Simulation summary

We ran r2SCAN+rVV10 on Cs3(PF6)2I (R-3c, no. 167) and found that its D_calc is 3.64 g/cm³ and its E_coh per atom is 4.12 eV/atom.
When KNaO (P-62m, no. 189) is calculated with r²SCAN, the D_calc is 2.71 g/cm³, the ΔE vs. competing phases is 64 meV atom⁻¹ and the E_coh per atom is 2.79 eV/atom.
Measurements on CoSbSe (marcasite type, Pnnm) find a density of 7.68 g/cm³ (298 K, X-ray density). We ran r2SCAN+rVV10 on CoSbSe (Pmn21, no. 31) and found that its D_calc is 7.84 g/cm³, its ΔE vs. competing phases is -63 meV atom⁻¹, its E_coh per atom is 3.82 eV/atom and its density of states at the Fermi energy is 0.12 per eV per atom.
We ran PBE on CoAlV2O8 (Pm) and found that its D_calc is 4.15 g/cm³, its ΔE vs. competing phases is 122 meV atom⁻¹, its E_coh per atom is 5.77 eV/atom and its density of states at the Fermi energy is 0.07 per eV per atom.